Formula & Symmetry & Case & Functional & Remark & Result \\
\hline
NbWS2Se2 & - & sheet & DFT (LDA) & - & DOS within ~0.2 eV of EF 0.610 states/eV per atom \\
TaNbN2 & Imm2 & +2.4% biaxial strain in the (001) plane, other dimensions held & DFT-PBE & doubtful & DOS within ~0.2 eV of EF 0.049 states/eV per atom \\
monoclinic Al2AsN & No. 8 & biaxially strained by +1% in the (010) plane, cell otherwise fixed & DFT-PBEsol & - & DOS within ~0.2 eV of EF 0.049 states/eV per atom; strain energy 2.068 meV per atom; mean in-plane stress (negative in compression) 2.116 GPa \\
Cd3BN3 & P4/mmm & +2% uniaxial strain along [100], other dimensions held & DFT-PBEsol & - & DOS within ~0.2 eV of EF 0.083 states/eV per atom; strain energy 3.220 meV per atom; uniaxial stress σ (positive in tension) 3.854 GPa \\